Simulation summary

Formula	Theory	Enthalpy of formation [eV per atom]	measured
tetragonal barium carbodiimide	r2SCAN	-0.94	BaCN2 (phase not stated): formation enthalpy -63.8 kcal/mol (298 K)